Computed values

Task: estimate the PBE result for Hf2Cd (I4/mmm).
Answer: average volume per atom 22.0 Å³ per atom

Q: What does PBEsol+U give for FeLaBa₂O₆ (Fm3̄m)?
A: The maximum local spin moment is 2.838 μB.

Q: What does LDA give for MnZnO3 (R32) (+3% biaxial strain in the (0001) plane, other dimensions held)?
A: The maximum local spin moment is 2.545 μB.

Q: What does PBE+D3(BJ) give for CdI2-type magnesium diiodide (+2.4% biaxial strain in the (0001) plane)?
A: The harmonic mean of the directional hole effective masses is 0.607 m_e, the strain energy is 6.599 meV atom⁻¹ and the average in-plane normal stress (+ tensile, − compressive) is 1.284 GPa.